DFT results

Task: estimate the PET-OMAD-S (machine-learned potential) result for B3PAsSb (P3m1, #156).
Answer: arithmetic mean of the Voigt and Reuss shear moduli 96.46 GPa, isotropic Young's modulus in the Voigt–Reuss–Hill (VRH) scheme 231.9 GPa, elastic constant C11 267.9 GPa, elastic constant C12 65.70 GPa, elastic constant C13 50.92 GPa and elastic constant C33 297.3 GPa

Q: What does DFT (PBEsol) give for Ag5InF8 (C2/m)?
A: The arithmetic mean of the Voigt and Reuss shear moduli is 6.51 GPa, the isotropic Young's modulus in the Voigt–Reuss–Hill (VRH) scheme is 18.57 GPa, the Poisson's ratio from the Hill-averaged bulk and shear moduli is 0.427, the polycrystalline longitudinal sound velocity is 2.880 km s⁻¹ and the polycrystalline transverse sound velocity is 1.030 km s⁻¹.

Q: What does MACE-MPA-0+D3(BJ) (machine-learned potential) give for AlLuIn2Se5S (P1, #1)?
A: The arithmetic mean of the Voigt and Reuss shear moduli is 22.03 GPa, the isotropic Young's modulus in the Voigt–Reuss–Hill (VRH) scheme is 59.21 GPa, the maximum phonon frequency at Γ (simulation cell) is 313.7 1/cm, the energy relative to the composition-weighted average of In2LuAlS6 and In2LuAlSe6 in their R3 forms is 1.104 meV/atom, the Poisson's ratio from the Hill-averaged bulk and shear moduli is 0.344 and the polycrystalline longitudinal sound velocity is 3.913 km s⁻¹.

Task: estimate the DFT (PBEsol) result for pyrite-type magnesium peroxide.
Answer: arithmetic mean of the Voigt and Reuss shear moduli 85.97 GPa, isotropic Young's modulus in the Voigt–Reuss–Hill (VRH) scheme 213.0 GPa, elastic constant C11 253.2 GPa, elastic constant C12 77.04 GPa and elastic constant C44 84.60 GPa

Task: estimate the PET-MAD-S 1.6 (machine-learned potential) result for Na2LiInBrCl5 (P1).
Answer: arithmetic mean of the Voigt and Reuss shear moduli 8.79 GPa, isotropic Young's modulus in the Voigt–Reuss–Hill (VRH) scheme 22.25 GPa, maximum phonon frequency at Γ (simulation cell) 281.0 1/cm, energy relative to the composition-weighted average of Na2LiInBr6 and Na2LiInCl6 in their R3 forms 1.033 meV/atom, Poisson's ratio from the Hill-averaged bulk and shear moduli 0.265 and polycrystalline longitudinal sound velocity 3.168 km s⁻¹

Task: estimate the DFT (PBEsol) result for BaAs2Sb (C2/m, #12).
Answer: arithmetic mean of the Voigt and Reuss shear moduli 17.18 GPa, isotropic Young's modulus in the Voigt–Reuss–Hill (VRH) scheme 44.31 GPa, Poisson's ratio from the Hill-averaged bulk and shear moduli 0.289, polycrystalline longitudinal sound velocity 3.163 km s⁻¹, polycrystalline transverse sound velocity 1.721 km s⁻¹ and Debye temperature from elastic constants 185.5 K

Task: estimate the DFT (PBEsol) result for Al4InP4Sb (R3m, #160).
Answer: arithmetic mean of the Voigt and Reuss shear moduli 37.66 GPa, isotropic Young's modulus in the Voigt–Reuss–Hill (VRH) scheme 96.52 GPa, elastic constant C11 131.0 GPa, elastic constant C12 47.70 GPa and elastic constant C13 40.27 GPa

Q: What does PET-OMat-S (machine-learned potential) give for Al2Na2SeS3 (P1, #1)?
A: The arithmetic mean of the Voigt and Reuss shear moduli is 10.82 GPa, the isotropic Young's modulus in the Voigt–Reuss–Hill (VRH) scheme is 26.30 GPa, the maximum phonon frequency at Γ (simulation cell) is 485.1 1/cm, the energy relative to the composition-weighted average of NaAlSe2 and NaAlS2 in their C2/c forms is 2.452 meV/atom, the Poisson's ratio from the Hill-averaged bulk and shear moduli is 0.215 and the polycrystalline longitudinal sound velocity is 3.551 km s⁻¹.

Task: estimate the DFT (PBEsol) result for BeZn5S4Te2 (Cm).
Answer: arithmetic mean of the Voigt and Reuss shear moduli 30.27 GPa, isotropic Young's modulus in the Voigt–Reuss–Hill (VRH) scheme 78.88 GPa, Poisson's ratio from the Hill-averaged bulk and shear moduli 0.303, polycrystalline longitudinal sound velocity 4.751 km s⁻¹ and polycrystalline transverse sound velocity 2.526 km s⁻¹

Q: What does DFT (PBEsol) give for AlGaIn2Sb4 (Cm, #8)?
A: The arithmetic mean of the Voigt and Reuss shear moduli is 23.59 GPa, the isotropic Young's modulus in the Voigt–Reuss–Hill (VRH) scheme is 60.52 GPa, the Poisson's ratio from the Hill-averaged bulk and shear moduli is 0.283, the Vickers hardness predicted by an empirical model is 3.563 GPa, the polycrystalline longitudinal sound velocity is 3.823 km s⁻¹ and the polycrystalline transverse sound velocity is 2.105 km s⁻¹.

Q: What does r2SCAN meta-GGA give for PbIn2ICl5 (P1, #1)?
A: The arithmetic mean of the Voigt and Reuss shear moduli is 4.94 GPa, the isotropic Young's modulus in the Voigt–Reuss–Hill (VRH) scheme is 12.90 GPa, the maximum phonon frequency at Γ (simulation cell) is 264.3 1/cm, the energy relative to the composition-weighted average of In2PbI6 and In2PbCl6 in their R3 forms is 14.42 meV/atom, the Poisson's ratio from the Hill-averaged bulk and shear moduli is 0.305 and the polycrystalline longitudinal sound velocity is 2.011 km s⁻¹.

Q: What does MACE-MPA-0 (machine-learned potential) give for SnCu2GeP4 (I-4, #82)?
A: The arithmetic mean of the Voigt and Reuss shear moduli is 24.15 GPa, the isotropic Young's modulus in the Voigt–Reuss–Hill (VRH) scheme is 64.45 GPa, the elastic constant C11 is 81.99 GPa, the elastic constant C12 is 57.21 GPa, the elastic constant C13 is 53.66 GPa and the elastic constant C33 is 92.03 GPa.